First-principles data

PBEsol ΔSCF on r2SCAN+rVV10 geometries gives a surface Zn atom (bonded to 5 O; 1.2 Å below the adsorbate-free surface's top heavy atom; one of 2 alike) beside intact adsorbed iPrOH on hydroxylated wurtzite ZnO(0001), with 5.6 bridging OH per nm² (coverage 0.92 per nm²) (remark: the slab has an unscreened polarization field; the slab's own field lowers the top's lines by roughly 0.2 eV against the substrate's; its calibration, in a metal, may not carry over; at best metastable, as a reacted form is lower; a bond of the surface opens) an E_B(Zn 2p3/2) (adsorbate-free surface E_vac = 0, calibrated to one experimental line) of 1024.04 eV.